Computed values

Task: estimate the DFT-HSE06 result for CdZn3SiO6 [R3m].
Answer: computed E_gap 1.81 eV

Task: estimate the LAK result for IrNiSi4 [R-3m].
Answer: average DOS within approximately ±0.2 eV of the Fermi level 0.179 states/eV per atom

Task: estimate the GAM result for KTl2TaSe4 [I-42m].
Answer: reciprocal of the direction-averaged inverse hole effective mass 1.316 mₑ, C11 36.86 GPa, C12 6.95 GPa, C13 7.77 GPa and C33 26.41 GPa

Q: What does MACE-MPA-0 (machine-learned potential) give for BaMn2As2 [I4/mmm] (-2% biaxial strain in the (100) plane)?
A: The average volume per atom is 19.9 Å³/atom.

Q: What does SevenNet-0 (machine-learned potential) give for BeCu2GeO4 [I-4]?
A: The ΔEf is -1.35 eV/atom.

Task: estimate the rVV10 result for C4H3P3 [Pc].
Answer: me* 0.90 mₑ

Task: estimate the DFT-PBEsol result for Cd2Pb8Se3STe6 [Pm] (remark: doubtful: the cells may differ in a second way, such as a distortion that only some of them made, so their differences needn't come from the stated change).
Answer: me* 0.61 mₑ

Task: estimate the DFT-HSE06 result for Rh4Cu2In2BC [I4/mmm] (shear strain of +6.75% between the [110] and [001] directions).
Answer: average DOS within approximately ±0.2 eV of the Fermi level 0.183 states/eV per atom, strain energy 6.157 meV/atom and shear component of the stress tensor 2.304 GPa

Q: What does DFT-HSE06 give for Mo3Au5 [Cmmm] (at 6 GPa)?
A: The computed E_gap is 0.00 eV.

Q: What does r²SCAN-L give for FePS4 [C2/m]?
A: The net magnetization is 0.17 μB per atom.

Q: What does mBJ give for NaPbTiBiO6 [F-43m]?
A: The computed E_gap is 1.63 eV.

Task: estimate the EAM (force field) result for ordered W1.5Mo0.5CuAl5 [P4/mmm] ((001) in-plane biaxial strain of -0.5%).
Answer: average volume per atom 16.1 Å³/atom